Simulation summary

Within r²SCANh, InAlAsSb (P3m1) is found to have a theoretical largest spacing between adjacent energy levels near the Fermi level of 0.825 eV and a theoretical ε(lowest unoccupied) − ε(highest occupied) of 0.825 eV. Within r2SCAN, the neutral point defect P_Sn in BaPd4SnP2 (P4/mmm) (supercell size: 32 atoms) is found to have an average outward movement of the atoms coordinating the defect site of -0.232 angstrom and a largest displacement of a host atom of 0.254 angstrom. Within r2SCAN, Zr3InC (Pm-3m) is found to have a lattice constant a of 4.567 angstrom. the (10-10) RuCoNi2 surface (R-3m) (5.1 Å thick film) was studied in optPBE-vdW, where its DOS within ~0.2 eV of EF equals 1.654 states/eV per atom, its DOS spin polarization near EF equals -32.90 % and its highest spin moment of any atom equals 1.817 μB. the (11-20) In4P3As surface (R3m) (8.4 Å thick film) was studied in r2SCAN, where its electron affinity equals 3.88 eV. Bi substituting for Ga in V2GaC (P63/mmc) (1 in 8) was studied in optB86b-vdW, where its DOS within ~0.4 eV of EF equals 0.653 states/eV per atom. Within PBEsol, K4ICl3 (Pm-3m) is found to have an average volume per atom of 33.9 Å3/atom. the (10-10) Cu4Al surface (P-3m1) (9.1 Å thick film) was studied in HSE12s, where its DOS within ~0.2 eV of EF equals 0.257 states/eV per atom. Within HISS, a (001) thin film of NbRh (thickness ~11 Å, Zr replacing the outermost Nb atoms) is found to have a theoretical band-gap energy of 0.00 eV. A (001) thin film of Nb2Ru (thickness ~10 Å, Ta replacing the outermost Nb atoms) was studied in HISS, where its E_vac − EF equals 4.37 eV. Within r²SCAN+rVV10, Fe substituting for Mn in HMnOCl (Cmc21) (1 in 8) (remark: doubtful: it includes the strain energy of another functional's geometry) is found to have a ΔE_sub of 1.63 eV. Within PBEsol, TiMn7In (Imm2) (remark: doubtful) is found to have an average distance between Mn and its 12 nearest neighbours of 2.588 angstrom. Within BEEF-vdW, the (100) MoMn2B4 surface (Immm) (7.5 Å thick film) is found to have a theoretical band-gap energy of 0.00 eV. A neutral Sb vacancy in Nb3Sb (Pm-3n) (32-atom cell, Nb-rich) was studied in PET-OMat-S (machine-learned potential), where its E_f equals 3.36 eV. MgHgSi2As4 (I-4) was studied in r2SCAN, where its lattice constant a equals 5.901 angstrom and its c lattice constant equals 10.88 angstrom. Within r2SCAN, the neutral point defect V_O (4-fold site) in BaFeS2O8 (P-3) (supercell size: 36 atoms) is found to have an average outward movement of the atoms coordinating the defect site of -0.122 angstrom and a largest displacement of a host atom of 0.148 angstrom. The point defect Zn_Ni in barium nickelate (P63mc) (substituted fraction x = 1/6) was studied in HSE06, where its theoretical largest spacing between adjacent energy levels near the Fermi level equals 1.913 eV, its theoretical ε(lowest unoccupied) − ε(highest occupied) equals 0.972 eV, its total spin moment ms of the cell equals 2 μB and its highest spin moment of any atom equals 0.290 μB. barium indium tantalate (Fm-3m) was studied in WC, where its theoretical largest spacing between adjacent energy levels near the Fermi level equals 4.166 eV and its theoretical ε(lowest unoccupied) − ε(highest occupied) equals 4.166 eV. The (110) surface of IrRhNi2Al4 (P4/mmm) (6.2 Å film) was studied in HSE06, where its E_vac − EF equals 4.80 eV. Within MACE-MPA-0 (machine-learned potential), the point defect Ga_Ge (4-fold site) in Sr2MgAu4Ge3 (C222) (substituted fraction x = 1/9) is found to have a ΔE_sub of -0.14 eV. TiCuAl5 (R3m) was studied in MS0, where its DOS within ~0.4 eV of EF equals 0.549 states/eV per atom. Mo2IrNiGe2 (P-4m2) was studied in PBEsol (remark: doubtful: the cell is unstable against strain in DFT), where its elastic constant C11 equals 202.1 GPa, its elastic constant C12 equals 247.4 GPa, its elastic constant C13 equals 193.0 GPa, its elastic constant C33 equals 428.8 GPa and its elastic constant C44 equals 57.33 GPa. HfPtSi (P21/m) was studied in r2SCAN, where its DOS within ~0.4 eV of EF equals 0.250 states/eV per atom. the (010) Ag2SnTiS4 surface (Pmn21) (13.1 Å thick film) was studied in LDA, where its specific surface energy equals 0.29 J m-2. Within HSE06, Rb3Li2I5 (Immm) is found to have an E_form of -1.56 eV atom⁻¹. Cu2CdGeSTe3 (Cm) was studied in PET-MAD-S 1.6 (machine-learned potential), where its frequency of the lowest Γ-point optical mode (negative values denote imaginary frequencies) equals 47.59 cm^-1. The (110) surface of NbW5Mo4 (P4/mmm) (8.9 Å film) was studied in PBEsol, where its specific surface energy equals 3.28 J m-2. The neutral point defect P_i in In2AlP3 (C222) (24-atom cell, μi = μi(pure element)) was studied in SCAN+rVV10 (remark: doubtful: it includes the strain energy of another functional's geometry), where its E_f equals 3.36 eV. the (010) Ir6Zn5Ge surface (Cmmm) (6.4 Å thick film) was studied in PBEsol, where its specific surface energy equals 2.06 J m-2. Within HSE12s, the (110) surface of Y5GaAl4 (P4/mmm) (10.1 Å film) (remark: doubtful: it includes the strain energy of another functional's geometry) is found to have a specific surface energy of 1.13 J m-2. the (110) NiAg8 surface (I4/mmm) (18.0 Å thick film) was studied in LDA, where its E_vac − EF equals 4.59 eV. The neutral point defect V_Na (site 2 of 2) in Na2CdSnCl6 (R3) (40-atom cell, μi = μi(pure element)) was studied in PET-MAD-S 1.6 (machine-learned potential), where its E_f equals 3.67 eV.